Computed values

Si substituting for Co at the coincidence interface of B20 CoSi(001) with Ti(0001), one antisite atom per 1.15 nm², matched at 6:15 surface cells, rotated by 0°, Ti strained by 3.4% and -0.5%; GGA-PBEsol (remark: not checked against measurements; an idealized interface, with no sites tried inside the Ti; the partner has distorted; a lower, rearranged form isn't counted; the interface was relaxed in a higher electronic state); segregation energy from a substitutional site in bulk CoSi (negative if bound) (most stable site): -1.83 eV